Simulation summary

According to DFT (r2SCAN), Ba2LaV3O11 (space group No. 14) has a mean Bader basin volume (Ba) of 24.4 Å³, a mean Bader basin volume (La) of 17.9 Å³, a mean Bader basin volume (V) of 7.6 Å³ and a mean Bader basin volume (O) of 16.2 Å³.
According to DFT (r2SCAN), CaAu11Ge (space group No. 12) has a mean Bader basin volume (Ca) of 14.4 Å³, a mean Bader basin volume (Au) of 19.9 Å³ and a mean Bader basin volume (Ge) of 14.3 Å³.
According to DFT (r2SCAN), La2Ni3ZnSn4 (space group No. 115) has a mean Bader basin volume (La) of 22.8 Å³, a mean Bader basin volume (Ni) of 17.1 Å³, a mean Bader basin volume (Zn) of 16.8 Å³ and a mean Bader basin volume (Sn) of 23.7 Å³.
According to DFT (r2SCAN), ScZrPd (space group No. 63) has a mean Bader basin volume (Sc) of 11.7 Å³, a mean Bader basin volume (Zr) of 20.2 Å³ and a mean Bader basin volume (Pd) of 26.5 Å³.
According to r2SCAN+U, FePd3O6 (space group No. 65) has a mean Bader basin volume (Fe) of 9.8 Å³, a mean Bader basin volume (Pd) of 12.7 Å³ and a mean Bader basin volume (O) of 10.4 Å³.
At the DFT (r2SCAN) level, V6WAl (space group Pm-3) shows a mean Bader basin volume (V) of 12.3 Å³, a mean Bader basin volume (W) of 22.1 Å³ and a mean Bader basin volume (Al) of 15.0 Å³.
According to DFT (r2SCAN), Li2O2 (space group Pnma) has a mean Bader basin volume (Li) of 2.8 Å³ and a mean Bader basin volume (O) of 13.3 Å³.
At the r2SCAN+rVV10 level, BaSrSb3 (space group Pnna) shows a mean Bader basin volume (Ba) of 28.2 Å³, a mean Bader basin volume (Sr) of 21.2 Å³ and a mean Bader basin volume (Sb) of 41.3 Å³.